Calculated properties

Crystal; Space group; Theory; Remark; net spin moment [μB/atom]
PbCNI; P3m1, no. 156; optB86b-vdW; -; 0.0
Sr3GeO5; P4/ncc; r2SCAN; -; 0.0
Cr3Fe5Bi8O24; P1, no. 1; r2SCAN+U; -; 0.1
zincblende CdS; F-43m, no. 216; HSE06; -; 0.0
VCu2LiS4; P222, no. 16; r2SCAN; -; 0.0
Sc2SnSe4; Pnma; r2SCAN+rVV10; -; 0.0
Cu4CaAs2; R-3m, no. 166; r2SCAN; -; 0.0
In3AuRh2Ti3Mg2; I-4m2, no. 119; r2SCAN; -; 0.0
ZnMg23Sr6; Fm-3m, no. 225; r2SCAN; -; 0.0
Ge4O3F9; R3; r2SCAN+rVV10; the magnetic order is undecided; 0.1
Pb2Y3SbTe8; C2/m; r2SCAN+rVV10; -; 0.0
Nb4TiO5; P4/mmm, no. 123; r2SCAN; -; 0.0
In4MgSe7; P21, no. 4; HSEsol; -; 0.0
TiSi31C32; P-43m; HSE06; -; 0.0
Rb4Zn6Ga4SnSb12; I-43m; r2SCAN; -; 0.0
HgAsP; Pna21, no. 33; r2SCAN; -; 0.0